First-principles data

1. tetragonal CuGa₃P₂Te₂ (space group P4̄m2): HSE06 lowest zone-center optical phonon frequency (negative if imaginary) 50.31 cm-1
2. tetragonal cadmium thioaluminate (CdAl₂S₄) (space group P4̄2m): HSE06 lowest zone-center optical phonon frequency (negative if imaginary) 85.97 cm-1
3. tetragonal platinum monosulfide, +2.25% shear strain between [110] and [001]: GFN1-xTB (tight binding) (remark: doubtful: it relaxed to a cell whose proportions differ from the given one's by over 8%) lowest zone-center optical phonon frequency (negative if imaginary) 75.83 cm-1
4. monoclinic RbTlIn₂Cl₄ (space group P2/m): PBEsol lowest zone-center optical phonon frequency (negative if imaginary) -38.86 cm-1, mean clamped-ion dielectric constant 4.301, static refractive index n(0) averaged over directions 2.074
5. cubic Mn₂CoAl (space group F4̄3m), +1% uniaxial strain along [001], other dimensions held: MACE-MPA-0 (machine-learned potential) lowest zone-center optical phonon frequency (negative if imaginary) 163.7 cm-1